Computed values

non-crystalline InGaZnO4, O atom (bonded to 1 In, 1 Ga and 2 Zn; 3.04 Å from the defect) at an O vacancy holding one H (charge +1; as H on metal; the missing O was bonded to 2 Ga and 1 Zn; nearest metals Ga at 1.9 Å, Zn at 2.4 Å, Ga at 2.9 Å, Ga at 3.0 Å and In at 3.5 Å)
functional: DFT (r2SCAN)
remark: such values missed their lab check; a learned potential made the glass
quadrupole coupling C_Q of ¹⁷O: 2.18 MHz
field-gradient asymmetry η: 0.42